formula  space group  system  method  remark  computed smallest direct gap [eV]
HfSn2O6 (hafnium tin oxide)  P-31m  -  HSE06  -  4.729
CBrN  R3m  -  TASK  -  6.605
CsTlIn2ICl3  Pm  with the lattice vectors of RbTlIn2ICl3  HSE12  -  2.975
C17H15NO4  P1  -  rVV10  doubtful: the cell isn't fully relaxed  2.260